Computed values

ZrTh3N4I4 [I4mm]
functional: SevenNet-l3i5+D3(BJ) (machine-learned potential)
mean atomic volume: 24.9 Å³ per atom